Computed values

When pyrite-type O2Zn (+1% biaxial strain in the (110) plane, other dimensions held) is calculated with r²SCAN+D4, the strain-induced change in total energy is 2.238 meV atom⁻¹ and the mean biaxial stress (tension positive) is 3.664 GPa.
We ran rVV10 on Ga2S5Zn2 [P-3m1, trigonal] and found that its electron effective mass is 0.15 mₑ.
We ran DD-RSH-CAM on C2F6O3 [P-1] (at 4.5 GPa) and found that its calculated electronic band gap is 12.58 eV.
We ran r2SCAN on La6O2Pb3 [I4/mmm, tetragonal] and found that its density is 7.554 g/cc, its average nearest-neighbor distance is 2.730 Å, its a is 4.941 Å, its unit cell dimension c is 26.78 Å and its mean first-shell distance at the Pb site is 3.459 Å.
When FeGaRhZr [F-43m, cubic] (at 12 GPa) is calculated with r2SCAN, the average volume per atom is 13.8 Å^3/atom.
When BiIn2S6Sb [Pmn2_1, orthorhombic] (-0.75% biaxial strain in the (100) plane) is calculated with RS-DDH, the calculated electronic band gap is 2.25 eV.
When Al4RuTi [Amm2, orthorhombic] is calculated with PBEsol, the compression modulus is 133 GPa.
We ran HSE06 on Ni2SnZr2 [Cmmm, orthorhombic] (+0.75% biaxial strain in the (010) plane) and found that its calculated electronic band gap is 0.00 eV.
We ran r2SCAN on AgBiSr [I4_1md, tetragonal] (at 4 GPa) and found that its calculated electronic band gap is 0.00 eV.
We ran r2SCAN on Al4Mn [Im-3m, cubic] (on the lattice of MnGa4) and found that its magnetic moment per atom is 0.00 μB per atom.
We ran r2SCAN on ordered In0.8Ga0.2P0.8As0.2 [I-4m2, tetragonal] (at 0.5 GPa) and found that its average volume per atom is 24.9 Å^3/atom.
We ran r2SCAN on InNi9Sb2 [P-3m1, trigonal] and found that its a is 5.219 Å, its unit cell dimension c is 6.376 Å, its density is 9.788 g/cc and its average nearest-neighbor distance is 2.590 Å.
We ran PBEsol on CuHf4Pt [P4/mmm, tetragonal] and found that its heat of formation is -0.44 eV atom⁻¹.
When YZrP2 [R-3m] is calculated with HSE06, the mean density of states in a window of roughly ±0.2 eV centred on EF is 0.328 states/eV per atom and the Fermi velocity averaged over the Fermi surface is 7.335 10⁵ m/s.
When CSbZr2 [P6_3/mmc, hexagonal] is calculated with HSE06 (remark: doubtful: it includes the strain energy of another functional's geometry), the heat of formation is -0.94 eV atom⁻¹.
When Ca3Se4Sn [P4/mmm, tetragonal] (-2.4% biaxial strain in the (001) plane, other dimensions held) is calculated with PBEsol (remark: doubtful: the gap is so narrow that the bands may be crossed or inverted), the calculated electronic band gap is 0.06 eV.
When β-Al2O5Ti is calculated with LAK, the calculated electronic band gap is 3.66 eV.
We ran r2SCAN on Ga7Zr [Fm-3m, cubic] and found that its average volume per atom is 17.6 Å^3/atom.
When ZrTi2CuN [P4/mmm] is calculated with PET-OMAD-S (machine-learned potential), the frequency of the lowest Γ-point optical mode (negative values denote imaginary frequencies) is 107.8 cm-1.
We ran LDA on AlCaNi3Zn [P2/m, monoclinic] and found that its mean density of states in a window of roughly ±0.2 eV centred on EF is 0.555 states/eV per atom.
We ran LDA on KRbSe [F-43m, cubic] and found that its G_VRH is 7.75 GPa, its modulus of elasticity (Hill average) is 20.55 GPa, its elastic constant C11 is 31.65 GPa, its elastic constant C12 is 13.61 GPa and its elastic constant C44 is 7.00 GPa.
When ordered Al0.25Ga0.75SF [P3m1, trigonal] is calculated with r²SCAN+D3(BJ), the hole effective mass mh* harmonically averaged over directions is 1.905 mₑ, the highest Γ-point phonon frequency of the simulation cell is 821.1 cm-1 and the alloy formation enthalpy from the P3m1 parent compounds GaSF and AlSF is 0.561 meV atom⁻¹.
When InAlN2 [P3m1] (-0.5% biaxial strain in the (11-20) plane) is calculated with HSE06, the calculated electronic band gap is 2.12 eV. Experimentally, Al0.5In0.5N (alloy, wurtzite, P63mc) has an optical gap of 2.56 eV (film, sputtered on sapphire, degenerate n-type 10^20-10^21 cm-3, Burstein-Moss shifted).
We ran r2SCAN on AgLaZn2 [Fm-3m, cubic] and found that its heat of formation is -0.25 eV atom⁻¹.
We ran r2SCAN on ordered Ge0.375Si0.625 [R3m, rhombohedral] and found that its average volume per atom is 21.1 Å^3/atom.
We ran mBJ on AgCa2Sb [Fm-3m, cubic] (remark: doubtful: so small a gap may close between the k-points) and found that its calculated electronic band gap is 0.02 eV.
We ran LDA on MgSe2 [C2/m, monoclinic] and found that its average volume per atom is 23.4 Å^3/atom.
When ordered TiW0.5Mo0.5SSe3 [Pmm2, orthorhombic] (+2% biaxial strain in the (010) plane) is calculated with r2SCAN, the mean density of states in a window of roughly ±0.4 eV centred on EF is 0.502 states/eV per atom.
We ran HSE06 on Cl6Cs2LiTl [Fm-3m, cubic] and found that its calculated electronic band gap is 2.87 eV.
We ran MS2 on As2In7Sb5 [R3m, rhombohedral] (remark: doubtful: it includes the strain energy of another functional's geometry) and found that its heat of formation is -0.10 eV atom⁻¹.
When Ti2IrRhSb2 [P-4m2] is calculated with HSE06, the calculated electronic band gap is 1.64 eV.
When ordered CuGaSe0.5Te1.5 [C2, monoclinic] (-3.6% biaxial strain in the (001) plane) is calculated with r2SCAN (remark: without LO-TO splitting), the top zone-centre optical mode is 239 cm-1.